| Compound | Space group | Method | Shear modulus [GPa] | Young's modulus [GPa] | Poisson ratio | Density [g/cm³] | Hydrostatic bulk modulus [GPa] | Universal anisotropy index |
|---|---|---|---|---|---|---|---|---|
| rhombohedral Ca2Y2Zn3 | R-3m | r2SCAN | 23.3 | 58.0 | 0.24 | 4.12 | 36.9 | 0.17 |